| Compound | Symmetry | System | Functional | Remark | Result | experimental value |
|---|---|---|---|---|---|---|
| TiRh3 | Pm-3m | - | r2SCAN | - | unit-cell parameter a 3.820 Å | a = 3.821 Å (AuCu3 type) |
| Al2CuPt2 | #127 | Au atom occupying a Pt lattice site (Au_{Pt}), substitution level 1/12 | LDA | doubtful: it includes the strain energy of another functional's geometry | ΔE_sub 1.35 eV | - |
| SnSrS2 | #11 | (010) facet, film thickness 6.2 Å | PBEsol | - | electron affinity 3.82 eV | - |
| TaZr3Te8 | #166 | neutral Zr monovacancy (V_{Zr}), calculated in a cell of 24 atoms | r2SCAN | - | density of electronic states g(E) within roughly 0.4 eV on either side of the Fermi level 0.463 states/eV per atom | - |
| HfZn2Ga2 | Cmcm | - | optPBE-vdW | doubtful: it includes the strain energy of another functional's geometry | enthalpy of formation -0.23 eV per atom | - |
| Ta2TiGe2 | #127 | (100) facet, film thickness 10.1 Å | HSE06 | - | electron work function 4.26 eV | - |
| Pd4PtSe8 | #166 | neutral Pd monovacancy (V_{Pd}) (site 2 of 2), calculated in a cell of 52 atoms | HSE06 | - | density of electronic states g(E) within roughly 0.4 eV on either side of the Fermi level 0.284 states/eV per atom | - |
| Nb3HfO8 | #166 | N atom occupying an O lattice site (N_{O}) (site 1 of 4), 4.17% N-doped | HSE06 | - | density of electronic states g(E) within roughly 0.4 eV on either side of the Fermi level 0.532 states/eV per atom | - |
| Cu2GeS3 | Imm2 | (010) surface, 16.5 Å film | r2SCAN | - | surface energy γ 0.38 J/m2 | - |
| CuScBaSe3 | #11 | (010) facet, film thickness 4.0 Å | PBEsol | - | electron affinity 3.00 eV | - |
| hexagonal LaBr3 | #176 | (0001) facet, film thickness 20.0 Å | r2SCAN+D4 | - | VBM depth below vacuum 6.82 eV | - |
| Cd2P3I | #15 | Br atom occupying an I lattice site (Br_{I}), substitution level 1/6 | PBEsol | - | ΔE_sub -0.34 eV | - |
| Co4ZnGa3 | P4/mmm | (110) surface, 6.0 Å film | HSE06 | doubtful: it includes the strain energy of another functional's geometry | surface energy γ 0.47 J/m2 | - |
| CsRb3Pd2H4 | Amm2 | - | N12 | - | B_0 12 GPa | - |
| NbRu2RhAl2 | P4mm | - | AM05 | - | density of electronic states g(E) within roughly 0.4 eV on either side of the Fermi level 0.509 states/eV per atom | - |
| Sn2VTi2S10 | #12 | - | r2SCAN+D3(BJ) | - | volume 20.6 Å3/atom | - |